{"compound": "ZrNbMnFe", "space_group": "F-43m", "method": "GGA-PBEsol", "C44 [GPa]": 51.62, "Poisson's ratio (Hill)": 0.335, "longitudinal sound velocity vl (polycrystalline) [km s⁻¹]": 6.030, "speed of sound (shear waves, polycrystal) [km s⁻¹]": 3.006, "θD^el [K]": 411.3}
{"compound": "trigonal Fe2Co5Ni3", "space_group": "P3m1, trigonal", "method": "GGA-PBEsol", "magnetization M [Bohr magnetons per atom]": 1.44}
{"compound": "LaMn2Sn2", "space_group": "I4/mmm", "method": "MACE-MPA-0 (machine-learned potential)", "remark": "not the ground state", "V/N [Å³/atom]": 23.1}
{"compound": "orthorhombic Ni2Co7", "space_group": "Immm, orthorhombic", "system": "under biaxial strain of +1% in the (100) plane", "method": "SevenNet-0 (machine-learned potential)", "E(ε) − E(0) [meV per atom]": 1.857, "average in-plane stress (σxx + σyy)/2 (tensile > 0) [GPa]": 2.798}
{"compound": "trigonal CuPtF6", "space_group": "P-31c, trigonal", "method": "r²SCAN", "E_form [eV/atom]": -1.63}
{"compound": "orthorhombic HfNb2Ga4", "space_group": "Immm, orthorhombic", "method": "r²SCAN", "E_form [eV/atom]": -0.39}
{"compound": "Fe5Pt4Pd", "space_group": "Pmmm", "method": "MACE-MPA-0 (machine-learned potential)", "softest optical mode frequency at q = 0 (negative if unstable) [cm^-1]": 45.68}
{"compound": "tetragonal InScSe2", "space_group": "P4/mmm, tetragonal", "method": "PET-OMat-S (machine-learned potential)", "remark": "without LO-TO splitting", "ω_max(Γ) [cm^-1]": 151}
{"compound": "rhombohedral KInO2", "space_group": "R-3m, rhombohedral", "method": "GGA-PBEsol", "calculated direct band gap [eV]": 2.349}
{"compound": "tetragonal Ti2Ru2CoCuAl2", "space_group": "P-4m2, tetragonal", "system": "P-4m2 chemical order, 33% hetero-pairs", "method": "r²SCAN", "cell parameter a [Å]": 4.258, "lattice parameter c [Å]": 5.877, "density [g/cm³]": 7.392, "avg. NN distance rNN [Å]": 2.577}
{"compound": "cubic AuS", "space_group": "Fm-3m, cubic", "method": "rev-vdW-DF2", "DOS within ~0.2 eV of EF [states/eV per atom]": 0.465, "Fermi-surface average of vF [10⁵ m/s]": 9.891, "energy per atom referenced to the P21/c structure [meV per atom]": 169.9}
{"compound": "KPbTa2O6", "space_group": "Fm-3m", "system": "-2% uniaxial strain along [110]", "method": "SevenNet-0 (machine-learned potential)", "V/N [Å³/atom]": 13.3}
{"compound": "tetragonal Ir5CoNi2", "space_group": "I4/mmm, tetragonal", "method": "PBEsol+DMFT", "largest persistent d-electron local moment in the paramagnet [μB]": 0.700, "instantaneous d-shell moment (maximum over sites) [μB]": 1.581, "quasi-particle mass in units of the bare band mass": 1.332}
{"compound": "trigonal GaB2NP2", "space_group": "P3m1, trigonal", "method": "HSE", "C13 [GPa]": 55.60, "C33 [GPa]": 425.6, "C44 [GPa]": 116.8, "Poisson's ratio (Hill)": 0.179, "empirical-model Hv [GPa]": 21.43, "longitudinal sound velocity vl (polycrystalline) [km s⁻¹]": 9.585}
{"compound": "hexagonal TiMo2TaO8", "space_group": "P-6m2, hexagonal", "method": "r2SCAN+rVV10", "E_form [eV/atom]": -2.35}
{"compound": "monoclinic InGa3Al4As8", "space_group": "C2, monoclinic", "system": "external pressure of 3 GPa", "method": "HSE", "V/N [Å³/atom]": 22.6}